Calculated properties

CuNaO2 (R-3m, No. 166)
functional: r2SCAN meta-GGA
largest atomic moment: 1.00 μB
magnetisation: 0.00 T
lead of parallel spins over the best other order: -2.1 meV per magnetic atom

RhCrCaO4 (Imma, No. 74)
functional: r2SCAN+U
remark: the magnetic order is undecided
largest atomic moment: 2.47 μB
magnetisation: 0.42 T
lead of parallel spins over the best other order: 0.0 meV per magnetic atom

FeMnRbF6 (F-43m, No. 216)
functional: HSE06 hybrid DFT
largest atomic moment: 4.27 μB
magnetisation: 0.00 T
lead of parallel spins over the best other order: -95 meV per magnetic atom

NiCuNaF6 (R3, No. 146)
functional: r2SCAN+U
largest atomic moment: 1.61 μB
magnetisation: 0.00 T
lead of parallel spins over the best other order: -201 meV per magnetic atom